Computed values

orthorhombic intermetallic Ta3WMo2 in Cmmm; DFT (PBEsol) (remark: without LO-TO splitting); top zone-centre optical mode: 228 cm^-1
tetragonal intermetallic FeCo5Al4 in P4/mmm; r2SCAN meta-GGA (remark: without LO-TO splitting); top zone-centre optical mode: 419 cm^-1
tetragonal intermetallic SrRhGa in P4/nmm; PET-MAD-S 1.6 (machine-learned potential) (remark: without LO-TO splitting); top zone-centre optical mode: 228 cm^-1
tetragonal intermetallic WPd5Cu4 in P4/mmm; DFT (PBEsol) (remark: without LO-TO splitting); top zone-centre optical mode: 244 cm^-1
tetragonal intermetallic MgPt2Ni in I4/mmm; SevenNet-l3i5 (machine-learned potential) (remark: without LO-TO splitting); top zone-centre optical mode: 296 cm^-1
monoclinic Sn2GeSi in P2_1/m; SevenNet-0+D3(BJ) (machine-learned potential) (remark: without LO-TO splitting); top zone-centre optical mode: 335 cm^-1
cubic intermetallic TiVRuSn in F-43m; MACE-MPA-0 (machine-learned potential) (remark: without LO-TO splitting); top zone-centre optical mode: 240 cm^-1
CoPt2Ni3 in P-3m1; SevenNet-0 (machine-learned potential) (remark: without LO-TO splitting); top zone-centre optical mode: 306 cm^-1